First-principles data

| Formula | Symmetry | Functional | Result |
|---|---|---|---|
| monoclinic Cu₃Te₂S₂ | #12 | r²SCAN | electrons per atom (filled shells, S 3p) 4.9; band centre from the Fermi level (filled shells, S 3p) -3.65 eV |
| trigonal Rb₃ThU₂O₉ (rubidium thorium uranium oxide) | #156 | r2SCAN+U shifted to the HSE06 gap | refractive index at long wavelengths 1.99; electronic permittivity 3.95; refractive index at 589 nm 2.04; birefringence at long wavelengths 0.002; birefringence at 589 nm 0.002; Abbe number 27 |